Simulation summary

HSE06+D3 gives Li$_{2}$PdCl$_{6}$ [No. 2] a calculated minimum direct band gap of 2.65 eV, a ρ of 2.97 g cm⁻³ and an energy above the lowest-energy combination of other phases of 26 meV atom⁻¹.

DFT-HSE06 predicts that AlSbO$_{4}$ [No. 109] has a calculated minimum direct band gap of 3.46 eV.

DFT-HSE06 gives chalcopyrite LiAlTe$_{2}$ a calculated minimum direct band gap of 3.09 eV.

DFT-HSE06 gives NaBiO$_{3}$ [No. 161] a calculated minimum direct band gap of 1.41 eV and a ρ of 7.16 g cm⁻³. As measured, NaBiO3 (R-3) has a density of 6.5 g/cm³ (given as relative density).